First-principles data

Task: estimate the r2SCAN on HSE06 geometries result for C on B's site next to O on N's site in BN (space group F-43m) (charge +1, spin 1/2, about C3v symmetry, nucleus: B with 4 N at 1.56 Å, 4.84 Å from the atom with the most spin, mean of 3 alike) (remark: in a test radical the isotropic part was over 25% off the all-electron value).
Answer: ¹¹B isotropic HFCC 1.35 MHz and b(¹¹B) (A∥ = a + 2b) 0.27 MHz

Q: What does RPBE give for an ordered alloy with Mn substituting for 1 of 16 Ru atoms in Ru (space group P6_3/mmc) (neutral Ru15Mn cell of symmetry P-6m2)?
A: The average cell edge a reduced to the host unit cell is 2.727 Å and the average lattice parameter c referred to the host unit cell is 4.307 Å.